Calculations on the initially clean β-Si3N4(10-10) surface with 2 N replaced by 3 O at each of 4.5 sites per nm² (periodic surface cell, 1.32 nm² in area) with RPBE//r²SCAN+rVV10 (remark: a rebuilt layer, which a real surface needn't reach; the slab may be too thin) yield a change in the vacuum level from the unmodified surface, with potentials aligned deep in the slab of -0.78 eV.
Calculations on interstitial oxygen in amorphous indium gallium oxide (In:Ga = 2:1) (charge -2, as an oxide ion, with O bonded to Ga at 2.00 Å, In at 2.17 Å, In at 2.19 Å, In at 2.45 Å) with DFT (r2SCAN) (remark: a learned potential made the glass) yield a highest local vibrational mode frequency of the defect (harmonic, frozen host) of 514 1/cm and a net charge on that O (Bader partitioning) of -1.35 e.
With ωB97M-V//ωB97X-D3(BJ), we obtain for the abstraction reaction TiI4 + CH3 → TiI3 + CH3I in the gas phase an Eckart-barrier tunneling enhancement factor at the highest saddle point at 100 °C of 1.2, an Eckart-barrier tunneling enhancement factor at the highest saddle point at 200 °C of 1.1, an Eckart-barrier tunneling enhancement factor at the highest saddle point at 300 °C of 1.1 and an Eckart-barrier tunneling enhancement factor at the highest saddle point at 400 °C of 1.
With BEEF-vdW on rev-vdW-DF2 geometries, we obtain for an ordered monolayer of the thiol C8H18S (R-SH → RS* + ½ H2, R = octyl) on clean Ag(111) (remark: this kind of calculation missed its lab check; without the metal adatoms that real thiolates bind) an optimal packing density among 3.97, 4.63 and 5.56 (lowest energy per molecule) of 4.63 molecules/nm².
Calculations on AsH3 on O-terminated TiN(111), with a full O layer occupying the next N layer's sites (non-dissociative adsorption, θ = 1.08 nm⁻²) with rev-vdW-DF2 (remark: not checked against measurements; an idealized termination) yield an adsorption energy E_ads (negative = exothermic) of -0.18 eV.
Calculations on the gas-phase reaction ReO3F → ReO3 + F with ωB97M(2)//PBE0-D3(BJ) yield a bond dissociation enthalpy at 298 K of 521.2 kJ mol⁻¹.
Calculations on a defect-free Al–O bond near the amorphous Al2O3/bixbyite In2O3(001) heterointerface (0.4 Å into the amorphous Al2O3 from interface 1, total charge 0, reaction: Al-O + H2O → Al-OH + H-O) with r²SCAN + transition-state theory with a kT/h prefactor (remark: one path at one site in one model; the bonds that change differ from those named; not checked against measurements) yield a log10 of the forward rate constant (s⁻¹) from the ZPE-corrected barrier at 125 °C of -1.8, a log10 of the forward rate constant (s⁻¹) from the ZPE-corrected barrier at 400 °C of 4.5, a log10 k_−1 (k_−1 in s⁻¹, reverse step, ZPE-corrected) at 125 °C of 2.2 and a log10 k_−1 (k_−1 in s⁻¹, reverse step, ZPE-corrected) at 400 °C of 6.8.
With DFT (r2SCAN), we obtain for MoSi2 (space group I4/mmm) (C11b, tension ∥ [101], all other σij = 0) (remark: past the first instability in r2SCAN) a lateral strain in the [010] direction at 12.5% elongation of -2.0 %, a lateral strain in the [010] direction at 15% elongation of -2.3 % and a lateral strain in the [010] direction at 17.5% elongation of -2.8 %.
Calculations on the gas-phase dissociative ionization e⁻ + tmeda → (CH3)2NCH2CH2N(CH2)CH3 + H⁺ + 2 e⁻ (parent molecule: tetramethylethylenediamine) with PBE0-D3(BJ)//ωB97X-D3(BJ) yield a reaction threshold energy from thermochemistry at 0 K of 17.34 eV.
Calculations on the gas-phase dissociative ionization e⁻ + TeH(OSiMe3) → TeH + OSiMe3⁺ (rearranged) + 2 e⁻ with B2GP-PLYP-D3(BJ)//ωB97X-D3(BJ) (remark: not checked against measurements) yield a reaction threshold energy from thermochemistry at 0 K of 8.60 eV.
With DFT (r2SCAN), we obtain for O vacancy with 2 added H atoms near the amorphous Al2O3/amorphous InGaZnO4 interface (at a depth of 0.2 Å in amorphous InGaZnO4 from interface 1) (remark: one site in one model; a lower structure may be missing; the passivant doesn't stay bonded at the defect; an unsure charge correction; its depth differs with its charge; not checked against measurements) a total binding energy with respect to 2 isolated H atoms (positive = stable), Fermi level at the a-InGaZnO4 valence band edge of 8.44 eV and a binding energy of 2 H relative to free atoms (positive = bound), with the Fermi level at midgap of amorphous InGaZnO4 of 6.93 eV.
Calculations on Si-Si bond cleavage by aqueous HF2⁻ in the Si(OSiH3)3-SiH3 cluster model of silicon beneath its native oxide (3 extra explicit H2O, [etchant] = 1 M, associative pathway) with PBE0-D3(BJ)/SMD//B3LYP-D4 (remark: this method missed its lab check) yield a relative Gibbs energy of the post-reaction complex (25 °C, separated reactants as zero) of -77.0 kJ mol⁻¹.
With hybrid DFT (HSE06), we obtain for interstitial H near the interface of amorphous ZrO2 on amorphous SiO2 (0.8 Å into the amorphous SiO2 from interface 1, bonded to 1 O at charge +1, bonded to 1 Zr at charge -1) (remark: one site in one model; a metastable level; the H stays a proton, with its electrons on the stack's own atoms; not converged with the cell's size; its depth differs with its charge; this method missed its lab check; includes rebonding) a vertical CTL (0 → +1) referenced to the VBM of a-ZrO2 of 3.09 eV, a lattice relaxation energy following the vertical 0 → +1 transition of 1.57 eV and a mass-weighted structural difference between the equilibrium geometries in charge states +1 and 0 of 18.3 amu^½ Å.
Calculations on perovskite SrZrO3 with 6 Ca for Sr in 8 formula units (one quasi-random cell, stress-free, space group P21/m, pseudocubic axes a ≤ b ≤ c) with DFT (PBEsol) (remark: the same calculation in PBEsol on the r2SCAN+rVV10 structure missed its lab check) yield an ε∞,aa of 4.64, a bb component of the electronic dielectric tensor of 4.69 and a high-frequency dielectric constant along c of 4.72.
Calculations on the V_O-Hf_Si associate in low quartz (SiO2) (charge -1, spin 1/2, about C1 symmetry, nucleus: O with 2 Si at 1.59 to 1.68 Å, 3.87 Å from the atom with the most spin) with r²SCAN on HSE06 geometries (remark: a lower, rearranged state exists) yield a ¹⁷O nuclear quadrupole coupling e²Qq/h of -4.61 MHz and an integrated spin magnetization in the atom's Voronoi volume of 0.025 electrons.
Calculations on SiF2(CH3)2* dissociation to SiF(CH3)2* + F* at the (110) surface of tungsten with harmonic transition-state theory on r²SCAN+rVV10//rev-vdW-DF2 (remark: the same calculation in rev-vdW-DF2 missed its lab check on barriers; DFT didn't follow the whole path) yield a log10 of the forward rate constant in s⁻¹ at 200 °C of 9.1, a log10 of the forward rate constant in s⁻¹ at 300 °C of 9.6, a log10 of the forward rate constant in s⁻¹ at 400 °C of 10.0, a log10 of the reverse rate coefficient in s⁻¹ per surface site at 300 °C, for unit coverages of the reacting species of 4.6 and a log10 of the reaction probability per gas-surface collision at 300 °C of -1.6.